DFT results

LiAuO$_2$ (No. 63) by AK13 (remark: doubtful) → directionally averaged hole effective mass (harmonic mean) 2.239 m_e
Ti$_2$Si$_3$C$_5$ (No. 156) by DFT-PBEsol → directionally averaged hole effective mass (harmonic mean) 0.464 m_e, G$_{Hill}$ 83.75 GPa, modulus of elasticity (Hill average) 219.8 GPa, elastic stiffness c11 370.1 GPa, elastic stiffness c12 112.8 GPa
Li2GaBTe4 (I-4) by DFT-r2SCAN → directionally averaged hole effective mass (harmonic mean) 0.354 m_e
GaNbO$_4$ (No. 216) by DFT-PBEsol (remark: doubtful) → directionally averaged hole effective mass (harmonic mean) 3.712 m_e
Ag2Pb2BrCl5 (Cm) by DFT-HSE06 (remark: doubtful) → directionally averaged hole effective mass (harmonic mean) 1.233 m_e
Sn3PtO8 (Immm) by DFT-r2SCAN → directionally averaged hole effective mass (harmonic mean) 2.049 m_e, G$_{Hill}$ 96.68 GPa, modulus of elasticity (Hill average) 252.9 GPa, highest Γ-point phonon frequency of the simulation cell 778.9 cm⁻¹, formation energy referenced to the Pnnm phases of PtO$_2$ and SnO$_2$ 15.42 meV/atom, isotropic Poisson ratio (VRH) 0.308
NaLiSe (No. 216) by DFT-r2SCAN → directionally averaged hole effective mass (harmonic mean) 0.783 m_e
AlVO$_4$ (No. 63) by r²SCAN+rVV10 → directionally averaged hole effective mass (harmonic mean) 1.883 m_e
ordered Sn$_{0.1}$Si$_{0.9}$ (No. 82) by GFN1-xTB (tight binding) → directionally averaged hole effective mass (harmonic mean) 0.274 m_e, G$_{Hill}$ 43.44 GPa, modulus of elasticity (Hill average) 111.5 GPa, elastic stiffness c11 135.4 GPa, elastic stiffness c12 56.48 GPa
CdGa$_2$SiO$_6$ (No. 146) by HLE16 (remark: doubtful) → directionally averaged hole effective mass (harmonic mean) 3.102 m_e
BaMgO2 (P4/nmm) by DFT-PBEsol (remark: doubtful) → directionally averaged hole effective mass (harmonic mean) 1.460 m_e
Cs$_3$NaAu$_2$AsP (No. 6) by OFR2 → directionally averaged hole effective mass (harmonic mean) 0.731 m_e
ScAlSe2O6F2 (Pm) by optB88-vdW (remark: doubtful) → directionally averaged hole effective mass (harmonic mean) 2.241 m_e
HgZn$_5$S$_5$Se (No. 156) by MVS → directionally averaged hole effective mass (harmonic mean) 0.581 m_e
Fr$_3$At$_2$IBr$_3$Cl$_3$ (No. 8) by DFT-r2SCAN (remark: doubtful) → directionally averaged hole effective mass (harmonic mean) 1.485 m_e
Sr4SeSBr4 (C2/m) by DFT (LDA) → directionally averaged hole effective mass (harmonic mean) 0.768 m_e
SrCu$_2$SiSe$_4$ (No. 121) by DFT-r2SCAN → directionally averaged hole effective mass (harmonic mean) 0.601 m_e
ordered Sr$_{0.25}$Ba$_{0.75}$S (No. 123) by LMBJ → directionally averaged hole effective mass (harmonic mean) 0.776 m_e
Zn$_2$PbSeS$_3$ (No. 8) by SCAN+rVV10 → directionally averaged hole effective mass (harmonic mean) 0.233 m_e
KNa3S2 (P-4m2) by r²SCAN+D4 (remark: doubtful) → directionally averaged hole effective mass (harmonic mean) 4.616 m_e
As$_4$Se$_3$SCl$_4$ (No. 8) by rVV10 → directionally averaged hole effective mass (harmonic mean) 1.669 m_e, G$_{Hill}$ 13.42 GPa, modulus of elasticity (Hill average) 34.54 GPa, highest Γ-point phonon frequency of the simulation cell 288.1 cm⁻¹, formation energy referenced to the P21/m phases of AsSCl and AsSeCl 1.203 meV/atom, isotropic Poisson ratio (VRH) 0.287
Au$_2$SiS$_3$ (No. 9) by optB88-vdW → directionally averaged hole effective mass (harmonic mean) 0.654 m_e
Ag$_2$GeSTe$_2$ (No. 36) by DFT-r2SCAN (remark: doubtful: the gap is so narrow that the bands may be inverted) → directionally averaged hole effective mass (harmonic mean) 0.736 m_e
InTiF5 (Imm2) by r²SCAN+SOC → directionally averaged hole effective mass (harmonic mean) 0.919 m_e
Na$_2$PtI$_6$ (No. 148) by r²SCAN+D3(BJ) → directionally averaged hole effective mass (harmonic mean) 0.642 m_e
BaPO$_3$ (No. 225) by DFT-r2SCAN → directionally averaged hole effective mass (harmonic mean) 0.801 m_e
Ga$_3$BN$_2$P$_2$ (No. 115) by DFT (LDA) (remark: doubtful: the gap is so narrow that the bands may be inverted) → directionally averaged hole effective mass (harmonic mean) 0.248 m_e
Mg$_2$Zn$_2$OTe$_3$ (No. 8) by DFT-r2SCAN → directionally averaged hole effective mass (harmonic mean) 0.291 m_e
LiCd2GaS4 (I-42m) by SG4 → directionally averaged hole effective mass (harmonic mean) 0.474 m_e
Rb$_2$TeO$_4$ (No. 121) by DFT-PBEsol (remark: doubtful) → directionally averaged hole effective mass (harmonic mean) 8.761 m_e
Pb$_2$Mg$_2$S$_3$Se (No. 166) by mBEEF → directionally averaged hole effective mass (harmonic mean) 0.325 m_e
PbVAsO$_6$ (No. 149) by r²SCAN+rVV10 → directionally averaged hole effective mass (harmonic mean) 0.595 m_e